| Crystal | Space group | System | Theory | Remark | ΔE_rxn per atom removed (overall reaction) [eV] |
|---|---|---|---|---|---|
| fluorine-passivated wurtzite ZnO(10-10) with 11.9 fluorine atoms per nm² | - | reaction Zn* + 2 F* + Al(CH3)3(g) → Zn vacancy + ZnF(CH3)(g) + AlF(CH3)2(g) at a top Zn atom (originally bonded to 4 F and 1 O), lateral cell area of 1.34 nm² | ωB97M-V//r²SCAN+rVV10 | r2SCAN+rVV10 missed its lab check on which materials etch; the surface is metastable, as it has a lower form | 1.15 |
| bulk solid ScF3 | Pm-3m | etch reaction ScF3(s) + 2 NH3(g) → ScF3(NH3)2(g) | RPBE//r²SCAN+rVV10 | only r2SCAN+rVV10 has a lab check's verdict | 0.52 |